Relaxed structures from a DFT study of interstitial O near the interface of amorphous HfO2 on amorphous In2O3

They can include metastable forms and reference structures, such as a clean host or a free molecule. Learned potentials proposed many of the starting structures, and made any amorphous part.

A periodic cell (Hf40In52O159, charge -2), relaxed in r2SCAN:
251
Lattice="11 0 0 0 11 0 0 0 26.2338" pbc="T T T"
O 10.889 9.509 0.024
Hf 7.721 8.17 0.202
Hf 5.604 5.479 0.326
O 9.524 7.179 0.277
O 5.837 9.486 0.268
O 10.985 4.592 0.417
In 1.817 5.711 0.53
O 3.915 6.451 0.54
In 9.835 0.246 0.621
O 1.071 0.841 0.579
O 7.726 0.891 0.747
O 2.715 3.691 0.999
O 2.799 9.668 1.123
In 5.722 0.355 1.394
In 0.76 2.929 1.433
In 4.338 8.294 1.418
O 3.77 1.278 1.599
O 6.525 7.21 1.667
O 8.667 9.367 1.673
O 9.907 1.989 1.886
In 10.714 8.323 1.903
In 7.926 2.862 2.045
O 5.578 4.613 2.11
O 1.492 7.224 2.074
In 2.12 0.143 2.452
O 6.088 2.027 2.642
In 4.176 3.075 2.697
O 1.008 4.731 2.905
O 8.25 4.704 3.063
O 0.207 10.164 3.092
O 5.633 10.151 3.214
O 1.367 1.938 3.297
In 7.491 9.143 3.333
O 4.251 7.487 3.392
In 6.496 5.93 3.457
In 10.157 5.32 3.637
O 9.977 7.434 3.724
In 2.352 6.42 3.779
In 10.282 1.385 3.905
O 8.242 1.946 4.067
O 3.484 4.505 4.18
In 6.332 0.917 4.55
O 7.134 7.563 4.531
O 2.694 10.53 4.484
O 4.325 1.986 4.631
O 10.408 3.383 4.73
In 1.554 3.588 4.678
In 4.244 9.022 4.856
O 7.895 10.392 4.945
In 0.815 9.588 5.082
O 2.242 8.015 5.278
O 6.413 4.977 5.399
In 8.298 3.545 5.49
O 1.222 5.569 5.555
O 10.688 0.427 5.687
O 9.236 5.456 5.701
In 8.947 7.484 5.656
In 4.793 3.689 5.808
In 3.196 0.846 6.117
O 5.112 10.675 6.136
O 6.679 2.354 6.184
O 1.805 2.511 6.434
O 10.362 8.843 6.472
O 4.628 7.893 6.635
In 8.973 10.497 6.683
In 2.613 6.682 6.98
In 10.739 4.884 7.075
In 6.019 6.293 7.142
O 4.178 5.169 7.217
O 7.595 7.843 7.212
O 4.207 2.307 7.436
O 9.598 3.025 7.364
In 0.314 1.511 7.53
O 1.872 10.822 7.524
In 5.987 1.288 7.809
In 5.724 9.263 7.915
O 1.601 4.973 8.096
O 7.385 10.697 8.095
O 10.119 6.452 8.339
O 10.107 0.028 8.401
O 7.28 5.073 8.533
In 2.953 3.53 8.555
O 1.698 7.638 8.565
In 0.301 9.153 8.588
O 4.669 10.894 8.932
In 8.269 7.062 9.097
O 5.914 7.533 9.096
O 1.514 2.059 9.327
In 8.694 3.379 9.302
O 6.619 2.306 9.526
In 2.634 0.227 9.553
In 0.761 5.968 9.731
O 9.49 8.831 9.73
O 10.529 4.185 9.79
In 6.041 4.397 10.136
In 8.565 10.734 10.074
O 4.051 4.071 10.185
O 1.322 9.876 10.369
O 9.304 1.696 10.601
In 5.546 0.787 10.784
O 6.54 9.92 10.817
In 0.365 2.786 11.08
O 7.873 4.197 11.19
O 7.922 7.149 11.161
O 3.514 7.331 11.239
In 5.639 7.845 11.152
O 3.582 1.004 11.289
O 1.672 4.716 11.429
O 0.375 7.097 11.409
O 5.735 5.746 11.719
In 9.601 8.217 11.832
In 1.913 8.523 11.84
In 3.656 5.336 12
O 8.788 10.175 12.22
O 6.674 1.208 12.423
In 8.278 2.536 12.374
O 1.06 1.68 12.749
O 10.222 3.656 12.766
In 7.647 5.749 12.778
In 0.253 5.436 12.909
In 3.101 2.144 12.991
O 4.46 3.64 13.129
O 5.982 8.25 13.153
O 0.089 9.009 13.243
In 6.833 10.225 13.189
O 9.495 6.704 13.417
O 2.943 9.01 13.53
In 10.038 10.733 13.804
O 9.297 1.651 13.989
O 7.232 3.579 14.017
O 1.549 4.055 14.215
O 4.069 6.048 14.157
O 5.116 10.326 14.34
Hf 0.189 2.632 14.56
O 0.926 6.518 14.568
O 6.893 5.98 14.705
Hf 4.55 8.313 14.702
O 3.31 1.217 14.801
Hf 5.41 4.395 14.801
In 2.149 10.451 14.752
Hf 10.477 7.844 15.034
O 8.903 9.304 14.994
O 0.432 0.54 15.151
O 7.106 0.541 15.249
Hf 2.487 5.551 15.49
Hf 7.978 2.372 15.562
O 9.757 3.763 15.583
O 0.994 8.893 15.782
O 3.623 3.912 15.92
Hf 4.962 0.553 15.96
O 6.071 8.356 16.002
O 5.939 2.736 16.176
O 3.303 7.268 16.238
O 3.622 9.803 16.197
O 9.347 6.616 16.338
Hf 7.183 6.903 16.505
O 9.223 1.086 16.581
O 0.938 2.481 16.556
Hf 8.168 10.333 16.668
O 5.681 5.45 16.751
Hf 9.463 4.779 17.262
Hf 2.306 8.623 17.327
O 8.068 3.339 17.445
O 1.764 5.108 17.352
O 10.12 9.903 17.361
O 6.107 10.62 17.382
Hf 0.103 0.787 17.459
O 3.685 1.205 17.601
Hf 2.623 3.097 17.57
O 8.001 8.508 17.846
Hf 6.248 4.053 17.976
O 1.552 10.442 17.975
O 0.675 7.488 18.109
O 7.685 5.679 18.259
O 4.428 3.48 18.554
O 10.636 4.477 18.796
O 8.166 10.814 18.808
Hf 10.059 8.577 18.858
O 1.516 1.721 18.957
O 10.108 1.597 19.098
Hf 6.502 9.746 19.102
O 3.247 9.048 19.17
Hf 2.97 0.223 19.286
Hf 1.255 5.842 19.313
O 5.877 7.848 19.373
O 2.148 3.918 19.622
O 3.199 6.243 19.61
O 9.091 7.171 19.947
O 4.962 10.806 19.919
Hf 0.266 2.967 20.132
O 6.156 4.51 20.092
Hf 7.171 6.434 20.204
O 10.366 9.924 20.302
Hf 8.912 0.67 20.444
Hf 4.085 3.734 20.503
Hf 4.042 7.698 20.493
O 0.515 7.51 20.601
O 7.187 1.865 20.676
O 3.673 1.766 20.807
O 7.14 10.259 21.105
O 0.311 4.966 21.184
O 1.913 10.789 21.201
O 8.434 5.172 21.349
O 9.587 2.543 21.371
Hf 5.612 0.831 21.545
O 5.495 6.682 21.523
Hf 0.847 9.157 21.733
Hf 9.922 6.562 21.827
Hf 7.441 3.543 21.872
O 1.098 2.512 22.005
O 3.191 4.758 22.005
O 7.811 7.634 22.016
O 2.797 8.101 22.033
O 5.358 2.917 22.19
O 9.302 0.169 22.42
O 10.023 8.553 22.66
O 4.261 10.952 22.742
Hf 2.469 1.086 22.799
Hf 8.051 9.587 22.873
Hf 1.324 4.478 23.014
O 0.682 6.506 23.194
Hf 10.236 1.821 23.287
O 6.469 4.817 23.26
Hf 6.478 6.84 23.367
O 6.785 0.358 23.565
O 8.217 2.824 23.554
Hf 4.443 4.413 23.617
O 6.172 8.861 23.674
O 0.814 0.625 23.81
O 2.996 2.837 23.829
O 1.173 9.069 23.817
O 9.249 6.305 23.917
O 10.766 3.69 24.015
O 4.554 6.46 23.967
Hf 2.633 7.335 23.983
O 2.489 5.253 24.531
Hf 5.034 10.334 24.542
Hf 10.481 7.896 24.682
O 8.6 9.052 24.815
O 3.135 0.438 24.875
O 3.539 8.926 24.915
O 9.374 1.173 25.046
Hf 7.434 1.782 25.105
In 9.398 4.754 25.326
O 6.893 6.589 25.425
O 4.971 3.897 25.521
O 5.477 1.154 25.607
O 1.296 7.412 25.605
Hf 1.8 10.085 25.565
In 3.531 2.252 25.877
O 7.814 3.641 26.212

A periodic cell (Hf40In52O159, charge -2), relaxed in r2SCAN:
251
Lattice="11 0 0 0 11 0 0 0 26.2338" pbc="T T T"
O 10.912 9.528 0.029
O 9.537 7.188 0.244
Hf 7.734 8.221 0.184
O 5.888 9.53 0.215
Hf 5.539 5.561 0.299
O 0.02 4.633 0.408
In 9.867 0.281 0.595
O 1.101 0.856 0.581
In 1.819 5.779 0.595
O 3.894 6.568 0.596
O 7.755 0.924 0.729
O 2.737 3.739 0.994
O 2.851 9.685 1.136
In 5.753 0.403 1.355
In 0.786 2.965 1.432
In 4.439 8.385 1.541
O 3.793 1.315 1.576
O 6.534 7.319 1.706
O 8.699 9.386 1.652
O 9.938 2.021 1.862
In 10.707 8.37 1.932
In 7.96 2.898 2.024
O 5.58 4.688 2.079
O 1.474 7.274 2.145
In 2.155 0.165 2.458
O 6.105 2.082 2.61
In 4.186 3.134 2.667
O 1.014 4.762 2.902
O 8.25 4.731 3.077
O 5.649 10.127 3.096
O 0.23 10.193 3.117
O 1.388 1.96 3.294
In 7.506 9.117 3.306
In 6.492 5.969 3.468
O 4.285 7.517 3.485
In 10.167 5.349 3.652
O 9.913 7.453 3.721
In 2.375 6.465 3.831
In 10.306 1.39 3.882
O 8.271 1.96 4.026
O 3.486 4.569 4.165
In 6.343 0.938 4.476
O 2.721 10.518 4.471
O 4.283 2.058 4.564
O 7.114 7.595 4.583
O 10.422 3.399 4.716
In 1.572 3.613 4.673
O 7.938 10.415 4.859
In 4.299 9.036 4.976
In 0.862 9.609 5.118
O 6.412 5.012 5.398
O 2.285 8.028 5.37
In 8.314 3.553 5.463
O 1.224 5.58 5.581
O 10.724 0.447 5.679
O 9.249 5.457 5.728
In 8.925 7.481 5.692
In 4.797 3.712 5.776
O 5.145 10.807 5.981
In 3.204 0.882 6.065
O 6.674 2.393 6.104
O 1.803 2.542 6.447
O 10.371 8.83 6.464
In 9.016 10.521 6.602
O 4.704 7.975 6.772
In 2.612 6.67 7.046
In 10.755 4.837 7.091
O 4.167 5.173 7.202
In 6.016 6.266 7.158
O 7.612 7.785 7.318
O 4.227 2.321 7.389
O 9.625 2.966 7.356
O 1.892 10.828 7.475
In 0.348 1.485 7.552
In 5.98 1.222 7.657
O 7.437 10.71 7.966
O 1.602 4.949 8.142
In 5.894 9.136 8.2
O 10.147 6.391 8.378
O 10.149 10.961 8.386
In 2.952 3.485 8.535
O 7.32 4.948 8.524
O 1.708 7.598 8.645
In 0.277 9.065 8.606
O 4.641 10.831 8.77
In 8.29 6.91 9.157
O 5.879 7.229 9.165
In 8.687 3.268 9.296
O 1.558 2.005 9.37
O 6.593 2.206 9.445
In 2.649 0.158 9.531
O 10.523 4.083 9.803
In 0.744 5.9 9.803
O 9.505 8.725 9.76
In 8.627 10.649 9.96
In 6.02 4.351 10.108
O 4.033 4.004 10.19
O 6.605 9.683 10.32
O 1.312 9.845 10.377
In 5.684 0.544 10.553
O 9.209 1.604 10.629
In 0.424 2.79 11.158
O 7.831 4.091 11.181
O 7.88 7.047 11.204
In 5.612 7.664 11.197
O 3.752 0.736 11.269
O 3.479 7.213 11.329
O 1.593 4.69 11.495
O 0.329 7.081 11.465
O 5.703 5.605 11.8
In 1.905 8.475 11.839
In 9.517 8.181 11.897
In 3.602 5.15 12.044
O 8.699 10.186 12.128
O 6.463 1.097 12.412
In 8.187 2.451 12.382
O 0.72 1.453 12.757
O 10.176 3.666 12.801
In 7.67 5.602 12.815
In 0.161 5.5 13.03
In 4.315 1.456 13.118
O 5.861 8.405 13.094
O 4.476 3.51 13.217
O 0.014 9.037 13.274
In 10.27 10.968 13.338
O 9.407 6.718 13.471
O 2.895 9.124 13.514
In 6.972 10.179 13.492
O 9.168 1.608 14.021
O 7.204 3.562 14.033
O 3.97 6.03 14.137
O 4.998 10.568 14.225
O 1.417 4.164 14.281
Hf 0.167 2.654 14.522
O 6.778 6.006 14.665
O 0.764 6.621 14.732
Hf 4.457 8.386 14.663
Hf 5.331 4.426 14.821
O 8.664 9.367 14.784
In 2.128 10.583 14.772
O 3.276 1.332 14.905
O 0.337 0.56 15.179
Hf 10.41 8.107 15.159
O 7.001 0.56 15.283
Hf 2.393 5.615 15.5
Hf 7.955 2.371 15.611
O 9.714 3.72 15.614
O 1.124 8.971 15.732
O 6.103 8.516 15.83
O 3.565 3.989 15.962
Hf 4.908 0.564 16.117
O 5.902 2.776 16.209
O 3.307 7.323 16.218
O 3.662 9.839 16.216
O 9.232 6.657 16.311
Hf 7.105 6.95 16.448
O 0.909 2.498 16.574
Hf 8.106 10.258 16.579
O 9.132 1.011 16.668
O 5.63 5.516 16.77
O 10.052 9.558 16.974
Hf 9.427 4.839 17.247
Hf 2.268 8.638 17.344
Hf 0.08 0.835 17.386
O 1.716 5.155 17.374
O 8.042 3.38 17.465
O 6.187 10.744 17.501
Hf 2.585 3.171 17.588
O 3.668 1.223 17.653
O 7.834 8.479 17.783
Hf 6.22 4.103 17.974
O 1.462 10.466 17.965
O 0.629 7.56 18.129
O 7.646 5.723 18.245
O 4.401 3.511 18.554
O 10.595 4.528 18.797
Hf 9.938 8.693 18.815
O 8.44 10.501 18.841
O 1.494 1.75 18.958
O 10.087 1.626 19.067
Hf 6.561 9.731 19.142
O 3.173 9.086 19.197
Hf 2.925 0.233 19.326
Hf 1.212 5.897 19.335
O 5.836 7.887 19.381
O 2.127 3.962 19.626
O 3.164 6.303 19.598
O 9.08 7.244 19.908
O 4.952 10.765 19.938
Hf 0.248 3.002 20.116
O 6.138 4.537 20.088
Hf 7.161 6.459 20.191
O 10.472 9.955 20.28
Hf 8.948 0.673 20.438
Hf 4.074 3.745 20.503
Hf 4.029 7.732 20.502
O 7.205 1.858 20.604
O 0.532 7.489 20.661
O 3.674 1.775 20.786
O 7.177 10.3 21.084
O 0.294 4.987 21.197
O 1.935 10.812 21.223
O 9.584 2.568 21.348
O 8.429 5.204 21.308
Hf 5.613 0.843 21.522
O 5.497 6.716 21.535
Hf 0.863 9.165 21.732
Hf 7.452 3.55 21.822
Hf 9.914 6.597 21.826
O 1.097 2.541 21.999
O 3.2 4.786 22
O 7.822 7.668 21.986
O 2.808 8.11 22.061
O 5.374 2.923 22.154
O 9.334 0.191 22.388
O 10.034 8.586 22.652
O 4.277 10.989 22.739
Hf 2.472 1.11 22.814
Hf 8.065 9.617 22.877
Hf 1.322 4.511 23.022
O 6.484 4.824 23.228
O 0.645 6.517 23.246
Hf 10.248 1.859 23.273
Hf 6.533 6.841 23.369
O 6.811 0.361 23.542
O 8.212 2.819 23.502
Hf 4.458 4.439 23.608
O 6.199 8.869 23.66
O 0.817 0.662 23.81
O 3.013 2.865 23.826
O 1.184 9.091 23.827
O 9.188 6.35 23.889
O 10.755 3.727 24.011
O 4.606 6.469 24.024
Hf 2.662 7.357 24.009
O 2.511 5.284 24.52
Hf 5.061 10.351 24.531
Hf 10.503 7.926 24.68
O 8.631 9.095 24.808
O 3.147 0.455 24.875
O 3.567 8.954 24.895
O 9.389 1.187 25.015
Hf 7.459 1.818 25.087
In 9.419 4.835 25.343
O 4.977 3.942 25.52
O 6.904 6.617 25.451
O 5.498 1.197 25.571
O 1.327 7.455 25.625
Hf 1.838 10.085 25.591
In 3.543 2.278 25.869
O 7.876 3.645 26.183

A periodic cell (Hf40In52O159), relaxed in r2SCAN:
251
Lattice="11 0 0 0 11 0 0 0 26.2338" pbc="T T T"
O 10.884 9.497 0.009
Hf 7.72 8.14 0.217
Hf 5.566 5.495 0.315
O 9.529 7.165 0.282
O 5.836 9.477 0.262
O 10.973 4.576 0.397
O 3.877 6.457 0.531
O 1.056 0.848 0.566
In 1.797 5.69 0.565
In 9.834 0.232 0.656
O 7.728 0.871 0.757
O 2.708 3.681 0.991
O 2.784 9.689 1.114
In 5.721 0.35 1.394
In 0.745 2.913 1.4
In 4.308 8.302 1.406
O 3.775 1.284 1.597
O 6.477 7.2 1.634
O 8.655 9.345 1.675
O 9.885 1.998 1.911
In 10.719 8.326 1.89
In 7.909 2.885 2.037
O 5.583 4.612 2.093
O 1.506 7.246 2.062
In 2.107 0.163 2.445
O 6.094 2.02 2.65
In 4.19 3.084 2.686
O 0.987 4.75 2.878
O 8.245 4.76 2.973
O 0.184 10.193 3.039
O 5.599 10.181 3.234
O 1.343 1.961 3.285
In 7.466 9.205 3.337
In 6.488 5.954 3.441
O 4.249 7.519 3.393
In 10.13 5.352 3.582
In 2.358 6.458 3.767
O 10.062 7.476 3.759
In 10.263 1.479 3.94
O 8.227 2.059 4.118
O 3.501 4.531 4.149
O 7.171 7.585 4.487
O 2.644 10.585 4.503
In 6.311 0.972 4.587
In 1.59 3.612 4.626
O 4.322 2.021 4.653
O 10.441 3.457 4.828
In 4.205 9.073 4.841
O 7.872 10.474 4.928
In 0.751 9.589 5.003
O 2.217 8.069 5.256
O 6.388 5.021 5.411
In 8.24 3.61 5.545
O 1.295 5.604 5.529
O 9.188 5.5 5.613
O 10.677 0.482 5.694
In 8.955 7.527 5.66
In 4.767 3.728 5.825
In 3.173 0.889 6.137
O 5.057 10.699 6.165
O 6.65 2.394 6.256
O 1.804 2.575 6.423
O 10.342 8.922 6.465
O 4.584 7.933 6.636
In 8.947 10.562 6.669
In 10.762 4.898 6.884
In 2.605 6.75 6.959
In 5.988 6.362 7.146
O 4.143 5.219 7.217
O 7.554 7.928 7.164
In 0.288 1.614 7.516
O 4.167 2.357 7.489
O 9.611 3.136 7.461
O 1.849 10.925 7.615
In 5.968 1.403 7.943
In 5.678 9.363 7.883
O 1.508 5.039 8.111
O 7.37 10.783 8.091
O 9.966 6.397 8.175
O 10.076 0.135 8.399
O 1.627 7.733 8.501
In 0.388 9.376 8.541
In 2.925 3.649 8.558
O 7.259 5.16 8.593
O 4.675 10.967 9.041
In 8.23 7.205 9.059
O 5.934 7.662 9.092
O 1.446 2.193 9.338
In 8.725 3.599 9.368
In 2.646 0.399 9.606
In 0.549 6.183 9.555
O 6.568 2.395 9.671
O 9.61 8.836 9.67
In 8.587 10.811 10.012
O 4.021 4.322 10.139
O 10.462 4.467 10.128
In 6.024 4.478 10.188
O 1.365 9.987 10.418
O 9.315 1.848 10.601
O 6.629 10.016 10.838
In 5.523 0.842 10.961
In 0.285 2.823 11.082
O 7.956 7.324 11.158
O 3.581 7.447 11.204
In 5.687 8.033 11.152
O 3.545 1.28 11.303
O 7.83 4.283 11.311
O 0.555 7.03 11.437
O 5.762 5.939 11.711
O 1.837 4.359 11.789
In 9.755 8.238 11.782
In 2.008 8.6 11.832
In 3.695 5.476 11.968
O 9.038 10.241 12.036
O 6.848 1.155 12.461
In 8.297 2.616 12.457
O 0.869 1.557 12.746
In 7.678 5.905 12.729
In 2.851 2.555 12.866
O 10.213 3.661 12.911
In 0.267 5.434 12.933
O 4.512 3.741 13.102
O 5.875 8.633 13.194
O 0.258 9.036 13.247
In 7.203 10.242 13.241
O 9.542 6.783 13.379
In 10.441 10.955 13.364
O 3.153 9.087 13.503
O 9.261 1.552 14.044
O 3.966 6.123 14.146
O 4.675 0.844 14.172
O 7.216 3.448 14.199
O 1.565 3.914 14.345
O 3.285 1.203 14.563
Hf 0.105 2.611 14.646
O 6.743 5.995 14.576
O 0.814 6.425 14.704
Hf 4.529 8.112 14.706
O 8.806 9.295 14.665
Hf 5.429 4.283 14.809
In 2.178 10.368 14.768
Hf 10.449 7.975 15.119
O 6.995 0.327 15.174
O 0.478 0.509 15.172
Hf 2.455 5.513 15.538
Hf 7.956 2.192 15.652
O 9.682 3.624 15.679
O 1.202 8.783 15.719
O 6.177 8.419 15.843
O 3.625 3.865 15.934
O 3.833 9.799 16.028
Hf 4.98 0.593 16.183
O 5.931 2.598 16.303
O 9.249 6.528 16.256
O 3.379 7.201 16.344
Hf 7.156 6.83 16.443
Hf 8.134 10.062 16.493
O 9.17 0.825 16.632
O 0.896 2.428 16.635
O 5.721 5.355 16.71
O 10.076 9.346 16.914
Hf 9.407 4.736 17.308
Hf 0.109 0.747 17.427
O 1.763 5.062 17.38
Hf 2.283 8.517 17.393
O 8.065 3.226 17.519
O 6.281 10.712 17.47
O 3.651 1.175 17.607
Hf 2.596 3.103 17.642
O 7.851 8.359 17.761
O 1.537 10.394 17.891
Hf 6.257 3.983 18.009
O 0.686 7.474 18.143
O 7.666 5.621 18.249
O 4.416 3.441 18.565
O 10.627 4.447 18.801
Hf 9.943 8.605 18.822
O 8.505 10.362 18.831
O 1.513 1.656 18.976
O 10.097 1.547 19.062
Hf 6.593 9.664 19.119
O 3.211 9.031 19.195
Hf 2.951 0.152 19.356
Hf 1.234 5.812 19.374
O 5.86 7.831 19.388
O 2.146 3.878 19.639
O 3.175 6.25 19.59
O 9.083 7.17 19.908
O 4.991 10.729 19.894
Hf 0.257 2.916 20.141
O 6.157 4.456 20.095
Hf 7.165 6.386 20.218
O 10.524 9.885 20.256
Hf 8.958 0.584 20.439
Hf 4.106 3.664 20.529
Hf 4.049 7.66 20.52
O 7.225 1.782 20.603
O 0.533 7.405 20.657
O 3.688 1.694 20.788
O 7.197 10.222 21.062
O 0.308 4.896 21.195
O 1.958 10.73 21.212
O 8.449 5.118 21.303
O 9.599 2.472 21.358
Hf 5.637 0.765 21.53
O 5.499 6.632 21.522
Hf 0.871 9.085 21.732
Hf 7.47 3.471 21.838
Hf 9.925 6.515 21.84
O 1.108 2.449 22
O 3.212 4.711 21.992
O 7.818 7.58 21.994
O 2.81 8.045 22.058
O 5.391 2.839 22.156
O 9.343 0.101 22.384
O 10.03 8.507 22.643
O 4.279 10.909 22.73
Hf 2.491 1.045 22.815
Hf 8.059 9.539 22.884
Hf 1.337 4.428 23.027
O 6.485 4.762 23.215
O 0.66 6.439 23.221
Hf 10.251 1.762 23.295
Hf 6.516 6.783 23.383
O 6.804 0.3 23.527
O 8.231 2.757 23.524
Hf 4.462 4.381 23.619
O 6.173 8.812 23.646
O 0.836 0.572 23.827
O 3.009 2.807 23.815
O 1.174 9.018 23.822
O 9.215 6.268 23.9
O 10.773 3.631 24.009
O 4.591 6.415 23.996
Hf 2.644 7.294 24.018
O 2.513 5.215 24.516
Hf 5.046 10.292 24.539
Hf 10.483 7.857 24.688
O 8.591 8.999 24.802
O 3.156 0.418 24.866
O 3.538 8.901 24.924
O 9.379 1.1 25.035
Hf 7.449 1.743 25.105
In 9.394 4.714 25.304
O 6.916 6.543 25.427
O 4.981 3.876 25.52
Hf 1.787 10.086 25.547
O 5.494 1.123 25.585
O 1.286 7.364 25.608
In 3.544 2.237 25.875
O 7.84 3.576 26.177

A periodic cell (Hf40In52O159), relaxed in r2SCAN:
251
Lattice="11 0 0 0 11 0 0 0 26.2338" pbc="T T T"
O 10.879 9.51 0.022
Hf 7.711 8.179 0.205
Hf 5.604 5.477 0.331
O 9.516 7.168 0.262
O 5.839 9.486 0.254
O 10.987 4.601 0.427
O 3.916 6.456 0.534
In 9.823 0.25 0.608
O 1.075 0.833 0.571
In 1.815 5.72 0.559
O 7.719 0.901 0.735
O 2.719 3.697 0.995
O 2.81 9.667 1.128
In 5.723 0.352 1.387
In 0.767 2.925 1.421
In 4.35 8.294 1.425
O 3.774 1.277 1.592
O 6.533 7.213 1.668
O 8.673 9.372 1.658
O 9.916 1.991 1.866
In 10.717 8.334 1.906
In 7.933 2.857 2.036
O 5.576 4.614 2.111
O 1.496 7.24 2.089
In 2.134 0.143 2.456
O 6.093 2.028 2.63
In 4.181 3.071 2.695
O 1.021 4.74 2.9
O 8.234 4.678 3.108
O 0.219 10.167 3.094
O 5.641 10.134 3.194
O 1.376 1.939 3.287
In 7.503 9.126 3.321
O 4.277 7.46 3.39
In 6.467 5.941 3.464
In 10.16 5.324 3.609
O 9.948 7.433 3.7
In 2.367 6.415 3.779
In 10.299 1.373 3.885
O 8.264 1.919 4.038
O 3.494 4.501 4.18
In 6.35 0.906 4.516
O 7.118 7.568 4.541
O 2.721 10.513 4.473
O 4.334 1.976 4.617
O 10.419 3.383 4.721
In 1.565 3.582 4.668
In 4.274 9.004 4.848
O 7.915 10.379 4.922
In 0.846 9.576 5.075
O 2.269 8.004 5.279
In 8.299 3.56 5.415
O 6.404 4.985 5.398
O 1.245 5.563 5.555
In 8.942 7.485 5.644
O 10.72 0.425 5.674
O 9.24 5.461 5.682
In 4.798 3.679 5.798
In 3.22 0.832 6.096
O 6.697 2.371 6.13
O 5.153 10.672 6.114
O 1.837 2.503 6.425
O 10.384 8.824 6.456
O 4.652 7.878 6.632
In 9.014 10.494 6.639
In 10.75 4.877 7.027
In 2.635 6.655 6.97
In 6.034 6.277 7.127
O 4.192 5.144 7.241
O 7.603 7.839 7.221
O 4.234 2.282 7.425
O 9.642 3.016 7.369
In 0.337 1.51 7.507
O 1.89 10.793 7.497
In 6.027 1.264 7.722
In 5.781 9.238 7.884
O 1.594 4.926 8.095
O 7.434 10.695 8.055
O 10.113 6.403 8.339
O 10.156 10.999 8.378
In 2.966 3.5 8.531
O 7.305 5.076 8.54
O 1.718 7.594 8.558
In 0.342 9.12 8.552
O 4.695 10.868 8.873
In 8.274 7.051 9.106
O 5.924 7.507 9.097
O 1.528 2.025 9.325
In 8.723 3.374 9.281
O 6.656 2.306 9.447
In 2.651 0.183 9.507
In 0.756 5.938 9.706
O 9.536 8.78 9.705
O 10.515 4.189 9.887
In 8.66 10.72 9.978
In 6.055 4.384 10.099
O 4.081 3.975 10.19
O 1.361 9.832 10.361
In 5.573 0.809 10.635
O 9.32 1.677 10.6
O 6.599 9.907 10.689
In 0.375 2.726 11.073
In 5.61 7.776 11.13
O 3.624 0.921 11.248
O 7.863 4.148 11.186
O 7.908 7.176 11.21
O 3.51 7.269 11.263
O 1.692 4.633 11.429
O 0.438 7.059 11.406
O 5.737 5.715 11.733
In 9.684 8.177 11.797
In 3.653 5.26 11.942
In 1.956 8.51 11.859
O 8.906 10.149 12.132
O 6.625 1.175 12.344
In 8.263 2.483 12.368
O 1.109 1.672 12.78
O 10.212 3.596 12.795
In 7.707 5.661 12.752
In 6.907 10.147 12.818
In 3.166 2.063 12.921
In 0.281 5.376 12.865
O 5.736 8.49 13.116
O 4.408 3.64 13.175
O 0.167 9.023 13.245
O 9.549 6.651 13.388
O 3.07 9.032 13.544
In 9.989 10.684 13.839
O 9.212 1.604 14.027
O 7.248 3.629 14.005
O 4.046 6.048 14.202
O 1.488 4.045 14.27
O 1.04 6.54 14.444
Hf 0.155 2.607 14.543
O 3.551 0.927 14.594
O 6.833 6.055 14.611
Hf 4.466 8.045 14.728
In 2.083 10.377 14.721
Hf 5.41 4.406 14.806
O 7.116 10.697 14.844
Hf 10.532 7.752 15.006
O 9.013 9.156 15.007
O 0.414 0.523 15.148
O 6.539 1.001 15.085
Hf 2.436 5.492 15.512
Hf 7.983 2.487 15.621
O 9.727 3.738 15.63
O 1.027 8.847 15.791
O 3.575 3.875 15.943
O 6.03 8.364 15.913
O 3.737 9.766 16.093
Hf 4.759 0.557 16.21
O 5.967 2.934 16.233
O 9.367 6.562 16.288
O 3.246 7.232 16.301
Hf 7.189 6.92 16.439
O 9.069 1.01 16.539
O 0.925 2.455 16.553
O 5.661 5.537 16.717
Hf 8.21 10.173 16.654
Hf 9.452 4.799 17.315
O 1.667 5.11 17.354
Hf 2.268 8.614 17.377
O 10.172 9.891 17.351
O 6.219 10.694 17.357
Hf 0.068 0.789 17.462
O 8.065 3.365 17.526
Hf 2.541 3.17 17.641
O 3.665 1.281 17.65
O 7.993 8.44 17.765
O 1.633 10.522 17.865
Hf 6.219 4.138 17.976
O 7.669 5.731 18.235
O 0.669 7.54 18.155
O 4.386 3.562 18.551
O 10.611 4.506 18.847
Hf 10.034 8.639 18.921
O 8.279 10.595 18.871
O 1.469 1.727 18.975
O 10.056 1.616 19.073
Hf 6.481 9.774 19.122
O 3.2 9.09 19.207
Hf 2.903 0.22 19.398
Hf 1.214 5.874 19.382
O 5.853 7.899 19.372
O 2.114 3.946 19.64
O 3.157 6.294 19.587
O 4.948 10.869 19.869
O 9.059 7.225 19.955
O 6.139 4.542 20.098
Hf 0.225 2.98 20.158
Hf 7.152 6.465 20.217
O 10.45 9.976 20.324
Hf 8.889 0.68 20.455
Hf 4.081 3.745 20.52
Hf 4.024 7.708 20.518
O 7.175 1.867 20.641
O 0.483 7.518 20.631
O 3.639 1.783 20.81
O 7.092 10.276 21.107
O 0.294 4.983 21.207
O 1.92 10.796 21.214
O 8.423 5.19 21.324
O 9.562 2.558 21.367
O 5.481 6.712 21.517
Hf 5.598 0.848 21.558
Hf 0.844 9.158 21.775
Hf 7.432 3.556 21.853
Hf 9.89 6.579 21.86
O 1.076 2.526 22.011
O 3.181 4.774 21.997
O 7.795 7.648 22.019
O 2.776 8.106 22.044
O 5.35 2.919 22.173
O 9.272 0.187 22.405
O 10.009 8.575 22.667
O 4.24 10.955 22.728
Hf 2.455 1.11 22.832
Hf 8.027 9.605 22.891
Hf 1.308 4.49 23.036
O 6.451 4.832 23.227
O 0.658 6.519 23.217
Hf 10.213 1.839 23.295
Hf 6.476 6.848 23.385
O 6.761 0.375 23.546
O 8.19 2.828 23.535
Hf 4.431 4.433 23.622
O 6.157 8.873 23.668
O 0.785 0.631 23.796
O 2.981 2.857 23.831
O 1.167 9.078 23.84
O 9.216 6.321 23.91
O 10.741 3.708 24.02
O 4.55 6.473 23.962
Hf 2.626 7.344 24.01
O 2.489 5.264 24.531
Hf 5.02 10.341 24.538
Hf 10.474 7.909 24.696
O 8.587 9.065 24.815
O 3.119 0.452 24.865
O 3.535 8.937 24.92
O 9.351 1.181 25.034
Hf 7.415 1.809 25.107
In 9.394 4.798 25.356
O 6.886 6.592 25.426
O 4.98 3.899 25.509
O 5.467 1.157 25.599
O 1.291 7.415 25.622
Hf 1.799 10.092 25.593
In 3.536 2.259 25.881
O 7.81 3.658 26.21
